Computed values

When a neutral vacancy on the Mo sublattice in B2 Mo1 (P63/mmc, No. 194) (B-rich limit, 48-atom supercell) is calculated with PET-OMat-S (machine-learned potential), the E_f is 1.89 eV.